DFT results

cubic diamond (C), substitutional Mo, charge -1, spin 1/2, about D2d symmetry, nucleus: Mo with 12 C at 1.86 to 2.59 Å, part of the defect and with the most spin
functional: HSE06
remark: not checked against measurements
quadrupole coupling eQVzz/h of ⁹⁵Mo: -5.12 MHz
field-gradient asymmetry η: 0.00